Within DD-PBE0 on HSE06 geometries, N on O's site next to interstitial H in MgO (Fm-3m) (charge +1, spin 1/2, about Cs symmetry, nucleus: Mg with 1 H at 1.94 Å, 5 O at 1.96 to 2.14 Å and 1 N at 2.29 Å, 2.29 Å from the atom with the most spin, mean of 2 alike) is found to have a ²⁵Mg NQCC of 3.25 MHz and a spin density integrated over the atom's Voronoi cell of 0.006 electrons.